compound  system  method  remark  −log K$_a$ at 25 °C  standard free energy of reaction (ΔG°_r, 25 °C) [kJ mol⁻¹]
aqueous equilibrium C2H10N2²⁺ ⇌ C2H9N2⁺ + H⁺  ligand, in any protonation state: ethylenediamine  ωB97M-V/SMD//B3LYP-D4 with 12 explicit outer waters  the method's mean absolute error on like measurements is 1.1 log units; a structure keeps a stray imaginary mode  7.8  44.2